Calculated properties

* (Y_Hf, V_O) defect pair at the 180° domain wall parallel to (010) in the polar orthorhombic Pca2₁ phase of HfO2, tetragonal mode preserved across the wall, polar layers in registry, q = +1, defect pair at (0, 0, 0) and (0.25, -0.25, 0.25) in the nonpolar parent cell, 3-fold coordinated O site, one pair per 53 Å² of wall: r2SCAN+rVV10 shortest yttrium bond at the most stable domain-wall position 2.14 Å, Bader charge on Y at the lowest-energy domain-wall site 2.24 e, shortest bond length of Y in the energetically favored domain 2.11 Å, Bader charge of Y in its preferred domain 2.22 e
* (Y_Zr, V_O) defect pair at the 180° domain wall parallel to (010) in the polar orthorhombic Pca2₁ phase of ZrO2, tetragonal mode preserved across the wall, polar layers in registry, q = +1, defect pair at (0, 0, 0) and (-0.25, -0.25, 0.25) in the nonpolar parent cell, 3-fold coordinated O site, one pair per 54 Å² of wall: r2SCAN+rVV10 shortest yttrium bond at the most stable domain-wall position 2.19 Å, Bader charge on Y at the lowest-energy domain-wall site 2.24 e, shortest bond length of Y in the energetically favored domain 2.18 Å, Bader charge of Y in its preferred domain 2.22 e
* Y in place of Hf at the head-to-tail 90° domain wall on (011) in polar orthorhombic (Pca21) Hf0.5Zr0.5O2, a twin that exchanges b and c, by the operation (a,c,b), cations ordered in planes that alternate along a, charge -1, defect at (0, 0, 0) of the non-polar parent's cell, one defect per 75 Å² of wall: r2SCAN+rVV10 shortest yttrium bond at the most stable domain-wall position 2.15 Å, Bader charge on Y at the lowest-energy domain-wall site 2.25 e, shortest bond length of Y in the energetically favored domain 2.15 Å, Bader charge of Y in its preferred domain 2.24 e